With GW (G0W0@PBEsol), we obtain for S (No. 221) an electronic DOS in a window of about ±0.2 eV centered on the Fermi energy of 0.435 states/eV per atom.
With GGA-PBEsol, we obtain for Cu1 Ir2 Zr3 (No. 123) an electronic DOS in a window of about ±0.2 eV centered on the Fermi energy of 0.680 states/eV per atom.
Calculations on Co2 Ni1 W1 (No. 123) with WC (remark: doubtful: the average over energy may be far from the value at the Fermi level itself, and can even change the other way) yield an electronic DOS in a window of about ±0.2 eV centered on the Fermi energy of 0.525 states/eV per atom.
Calculations on Ta2Ru7Co (P3m1) with HSEsol yield an electronic DOS in a window of about ±0.2 eV centered on the Fermi energy of 0.602 states/eV per atom, an electron spin polarization in an energy window around E_F of -4.22 % and a maximum local spin moment of 2.129 Bohr magnetons.
With r²SCAN, we obtain for CoNi4Al5 (P3m1) (at 2 GPa) an electronic DOS in a window of about ±0.2 eV centered on the Fermi energy of 0.568 states/eV per atom, an electron spin polarization in an energy window around E_F of -26.32 % and a maximum local spin moment of 1.550 Bohr magnetons.
Calculations on Ca1 Rh1 Se3 (No. 63) (+2% biaxial strain in the (001) plane) with HSE yield an electronic DOS in a window of about ±0.2 eV centered on the Fermi energy of 0.328 states/eV per atom.
Calculations on AuCu4Ag2In2 (C2/m) with vdW-DF-C09 yield an electronic DOS in a window of about ±0.2 eV centered on the Fermi energy of 0.269 states/eV per atom.
With r²SCAN, we obtain for As1 Ta1 (No. 194) an electronic DOS in a window of about ±0.2 eV centered on the Fermi energy of 0.519 states/eV per atom and an average band velocity magnitude at E_F of 4.914 10⁵ m/s.
With r²SCAN, we obtain for Br6 Cs2 W1 (No. 225) an electronic DOS in a window of about ±0.2 eV centered on the Fermi energy of 1.374 states/eV per atom, a Voigt–Reuss–Hill shear modulus of 6.45 GPa, a VRH-averaged elastic modulus E of 16.48 GPa, a c11 of 18.21 GPa, a c12 of 9.41 GPa and a c44 of 8.33 GPa.
Calculations on Co1 Cu1 (No. 51) with r2SCAN+SOC yield an electronic DOS in a window of about ±0.2 eV centered on the Fermi energy of 0.612 states/eV per atom, a maximum local spin moment of 1.893 Bohr magnetons and a largest orbital moment magnitude on any atom of 0.072 Bohr magnetons.
With GGA-PBEsol, we obtain for SrFe2Se4 (I4/m) (+1.6% biaxial strain in the (001) plane) an electronic DOS in a window of about ±0.2 eV centered on the Fermi energy of 0.706 states/eV per atom, an electron spin polarization in an energy window around E_F of -28.05 %, a maximum local spin moment of 0.539 Bohr magnetons, a strain-induced change in total energy of 2.543 meV/atom and an average in-plane stress (σ_xx + σ_yy)/2 (tensile > 0) of 1.253 GPa.
With HISS, we obtain for Co1 Rh7 (No. 225) (remark: not the ground state) an electronic DOS in a window of about ±0.2 eV centered on the Fermi energy of 0.568 states/eV per atom, an electron spin polarization in an energy window around E_F of 12.12 %, a Voigt–Reuss–Hill shear modulus of 150.4 GPa, a VRH-averaged elastic modulus E of 379.6 GPa, a c11 of 409.7 GPa and a c12 of 192.9 GPa.
Calculations on Cr2 U1 (No. 227) with GGA-PBEsol yield an electronic DOS in a window of about ±0.2 eV centered on the Fermi energy of 1.619 states/eV per atom.
Calculations on L12 VCo₃ with TM yield an electronic DOS in a window of about ±0.2 eV centered on the Fermi energy of 0.703 states/eV per atom and an average band velocity magnitude at E_F of 2.946 10⁵ m/s.
Calculations on Al3 Co3 Ni2 Ti2 (No. 99) (on the lattice of Ti2Ru3Ni2Al3) with r²SCAN yield an electronic DOS in a window of about ±0.2 eV centered on the Fermi energy of 0.462 states/eV per atom, an electron spin polarization in an energy window around E_F of 34.93 % and a maximum local spin moment of 1.520 Bohr magnetons.
With LDA (VWN), we obtain for Co1 Ni1 P4 W2 (No. 164) (at 4.5 GPa) an electronic DOS in a window of about ±0.2 eV centered on the Fermi energy of 0.317 states/eV per atom.
With SCAN, we obtain for Nb1 Ni1 Ta2 Zr2 (No. 12) (remark: doubtful: the average over energy may be far from the value at the Fermi level itself, and can even change the other way) an electronic DOS in a window of about ±0.2 eV centered on the Fermi energy of 0.924 states/eV per atom.
With GGA-PBEsol, we obtain for Ag1 Au5 Sb1 (No. 123) (-4.5% biaxial strain in the (100) plane, other dimensions held) an electronic DOS in a window of about ±0.2 eV centered on the Fermi energy of 0.398 states/eV per atom, a strain-induced change in total energy of 73.59 meV/atom and an average in-plane stress (σ_xx + σ_yy)/2 (tensile > 0) of -15.29 GPa.
With MS1, we obtain for Hf3 S3 Se2 Te1 (No. 156) an electronic DOS in a window of about ±0.2 eV centered on the Fermi energy of 0.176 states/eV per atom.
Calculations on SrCuMnGe2 (I-4m2) (+3% uniaxial strain along [001]) with HSEsol yield an electronic DOS in a window of about ±0.2 eV centered on the Fermi energy of 0.226 states/eV per atom, an electron spin polarization in an energy window around E_F of 24.73 % and a maximum local spin moment of 4.212 Bohr magnetons.
Calculations on W2FeB2 (P4/mbm) with GGA-PBEsol yield an electronic DOS in a window of about ±0.2 eV centered on the Fermi energy of 0.501 states/eV per atom, an electron spin polarization in an energy window around E_F of -43.47 %, a maximum local spin moment of 1.512 Bohr magnetons and an orbital moment of the most magnetic element of 0.106 Bohr magnetons.
With HSE06+D3(BJ), we obtain for In3 Te4 (No. 166) (-3% uniaxial strain along [0001]) an electronic DOS in a window of about ±0.2 eV centered on the Fermi energy of 0.179 states/eV per atom, a strain-induced change in total energy of 3.406 meV/atom and a uniaxial normal stress (compression negative) of -1.268 GPa.
Calculations on Au2 Cd2 Sc1 Y1 (No. 123) with LDA yield an electronic DOS in a window of about ±0.2 eV centered on the Fermi energy of 0.489 states/eV per atom.
Calculations on Fe1 Nb6 Ru1 (No. 200) with LDA yield an electronic DOS in a window of about ±0.2 eV centered on the Fermi energy of 0.785 states/eV per atom.
With r²SCAN, we obtain for B4 In1 P3 Sb2 (No. 160) an electronic DOS in a window of about ±0.2 eV centered on the Fermi energy of 0.057 states/eV per atom.
With HISS, we obtain for Au2 Ni1 Sn1 (No. 160) (+3.6% shear strain between [1-100] and [0001]) an electronic DOS in a window of about ±0.2 eV centered on the Fermi energy of 0.335 states/eV per atom, an average band velocity magnitude at E_F of 9.560 10⁵ m/s, a strain-induced change in total energy of 1.159 meV/atom and a σ_shear of 0.461 GPa.
Calculations on Ru6 W1 (No. 71) with mBEEF yield an electronic DOS in a window of about ±0.2 eV centered on the Fermi energy of 0.953 states/eV per atom.
Calculations on SiC (P-4m2) with N12 yield an electronic DOS in a window of about ±0.2 eV centered on the Fermi energy of 0.195 states/eV per atom.
Calculations on Cl3 Cs2 F2 Zn1 (No. 38) (+1% uniaxial strain along [010], other dimensions held) with OFR2 yield an electronic DOS in a window of about ±0.2 eV centered on the Fermi energy of 1.086 states/eV per atom.
With HISS, we obtain for Al3 Ni3 Ru2 Si2 (No. 38) an electronic DOS in a window of about ±0.2 eV centered on the Fermi energy of 0.169 states/eV per atom.
Calculations on CaAg2GeS4 (I-42m) (-1.5% uniaxial strain along [001]) with GGA-PBEsol yield an electronic DOS in a window of about ±0.2 eV centered on the Fermi energy of 0.016 states/eV per atom, a strain-induced change in total energy of 0.817 meV/atom and a uniaxial normal stress (compression negative) of -0.768 GPa.
Calculations on Nb1 Pt1 Ta1 Te6 (No. 8) (-1.5% biaxial strain in the (001) plane) with r2SCAN+rVV10 yield an electronic DOS in a window of about ±0.2 eV centered on the Fermi energy of 0.224 states/eV per atom, a strain-induced change in total energy of 3.004 meV/atom and an average in-plane stress (σ_xx + σ_yy)/2 (tensile > 0) of -1.197 GPa.